According to hybrid DFT (HSE06), ZnSnMg₂O₄ (#10) has a shortest distance from Zn to its first shell of neighbours of 2.133 Å and a longest distance from Zn to its first shell of neighbours of 2.133 Å.
At the DFT (r2SCAN) level, ZnAg₃YLa (#8) shows a shortest distance from Zn to its first shell of neighbours of 2.647 Å and a longest distance from Zn to its first shell of neighbours of 2.826 Å.
At the DFT-PBEsol level, SnZnAg₂STe₃ (#8) shows a shortest distance from Zn to its first shell of neighbours of 2.353 Å and a longest distance from Zn to its first shell of neighbours of 2.680 Å.
According to DFT (r2SCAN), ZnMgO₂ (#12) has a shortest distance from Zn to its first shell of neighbours of 2.123 Å and a longest distance from Zn to its first shell of neighbours of 2.146 Å.